DFT results

formula & symmetry & case & theory & remark & result \\
\hline
double perovskite Ba2YSbO6 & Fm-3m & +2.25% shear strain between [110] and [001] & PBEsol & - & strain energy per atom 1.736 meV/atom; σ_shear 1.671 GPa \\
hexagonal close-packed Mg & - & +2% equibiaxial strain in (0001) & TPSS & doubtful: the k-mesh, or the interpolation on it, may be too coarse & strain energy per atom 3.805 meV/atom; average in-plane stress (tensile positive) 1.528 GPa \\
Si6CSn4Ge & P1, no. 1 & -1% equibiaxial strain in (010) & r2SCAN & - & strain energy per atom 2.425 meV/atom; average in-plane stress (tensile positive) -1.760 GPa \\
LaLu2TaO7 & Cmcm, no. 63 & +0.75% equibiaxial strain in (001) & SevenNet-0+D3(BJ) (machine-learned potential) & - & strain energy per atom 1.326 meV/atom; average in-plane stress (tensile positive) 2.121 GPa \\
La4SiGeBr4 & P2/m & +1.2% shear strain between [100] and [010] & PET-MAD-S 1.6+D3(BJ) (machine-learned potential) & - & strain energy per atom 0.350 meV/atom; σ_shear 0.283 GPa \\
La3AuN3 & P4/mmm & +2.25% uniaxial strain along [100], other dimensions held & PET-OMAD-S (machine-learned potential) & - & strain energy per atom 5.408 meV/atom; uniaxial normal stress (compression negative) 3.739 GPa \\
LuPdAl & Pnma & -3% uniaxial strain along [001] & PET-OMAD-S (machine-learned potential) & - & strain energy per atom 4.879 meV/atom; uniaxial normal stress (compression negative) -2.483 GPa \\
Hf3ZrO8 & I-42m, no. 121 & +2% equibiaxial strain in (001) & PBEsol & - & strain energy per atom 15.56 meV/atom; average in-plane stress (tensile positive) 11.02 GPa \\
Cs2GeCl5Br & I4mm, no. 107 & +1.5% [001] uniaxial strain & PET-OMAD-S (machine-learned potential) & - & strain energy per atom 0.246 meV/atom; uniaxial normal stress (compression negative) 0.175 GPa \\
RuB & P-6m2, no. 187 & -0.8% [11-20] uniaxial strain & PET-OMAD-S (machine-learned potential) & - & strain energy per atom 0.909 meV/atom; uniaxial normal stress (compression negative) -3.537 GPa \\
Mg3Y2Co2 & C2/m, no. 12 & biaxially strained by +4.5% in the (010) plane, cell otherwise fixed & MACE-MPA-0 (machine-learned potential) & - & strain energy per atom 23.91 meV/atom; average in-plane stress (tensile positive) 3.559 GPa \\
β-BeO & - & -1% equibiaxial strain in (001) & PET-OMAD-S+D3(BJ) (machine-learned potential) & - & strain energy per atom 1.706 meV/atom; average in-plane stress (tensile positive) -3.909 GPa \\
L12 FePt3 & Pm-3m, no. 221 & +1.6% equibiaxial strain in (001) & SevenNet-0 (machine-learned potential) & not the ground state & strain energy per atom 3.836 meV/atom; average in-plane stress (tensile positive) 2.600 GPa \\
Mg4RhPd2Ag & R-3m, no. 166 & -1.5% equibiaxial strain in (11-20) & SevenNet-0 (machine-learned potential) & - & strain energy per atom 3.242 meV/atom; average in-plane stress (tensile positive) -2.176 GPa \\
C14H14N4O4 & P-1 & +3% biaxial strain in the (100) plane & rVV10 & - & strain energy per atom 0.576 meV/atom; average in-plane stress (tensile positive) 0.278 GPa \\
Hf2TiRu & P4/mmm, no. 123 & -1.5% equibiaxial strain in (001) & r2SCAN & doubtful & strain energy per atom 7.410 meV/atom \\
TaNb4Ru5 & P2/m, no. 10 & +0.8% [001] uniaxial strain & PET-OMat-S (machine-learned potential) & - & strain energy per atom 0.645 meV/atom; uniaxial normal stress (compression negative) 1.617 GPa \\
CuCdGe2As4 & I-4 & -1.2% biaxial strain in the (001) plane & r2SCAN & - & strain energy per atom 1.436 meV/atom; average in-plane stress (tensile positive) -0.912 GPa \\
UBi2O6 & P-3m1, no. 164 & +1% equibiaxial strain in (0001) & SevenNet-0+D3(BJ) (machine-learned potential) & - & strain energy per atom 1.977 meV/atom; average in-plane stress (tensile positive) 2.249 GPa \\
Mo3S2Se4 & Cm, no. 8 & +0.75% equibiaxial strain in (001) & r²SCAN+D3(BJ) & - & strain energy per atom 0.703 meV/atom; average in-plane stress (tensile positive) 0.932 GPa \\
tetragonal SrSnO3 & I4/mcm, no. 140 & -1.5% equibiaxial strain in (001) & SevenNet-0 (machine-learned potential) & - & strain energy per atom 4.795 meV/atom; average in-plane stress (tensile positive) -3.790 GPa \\
C7H11NO5 & P-1 & -1% uniaxial strain along [010] & HSE06+D3(BJ) & doubtful: the cell may not be fully relaxed & strain energy per atom -0.024 meV/atom \\
NbRuCo4 & F-43m & +1.5% biaxial strain in the (111) plane & MACE-MPA-0 (machine-learned potential) & - & strain energy per atom 6.044 meV/atom; average in-plane stress (tensile positive) 5.033 GPa \\
V4MnRu & P4/mmm, no. 123 & shear strain of +3% between the [100] and [001] directions & PET-MAD-S 1.6 (machine-learned potential) & - & strain energy per atom 2.847 meV/atom; σ_shear 2.381 GPa \\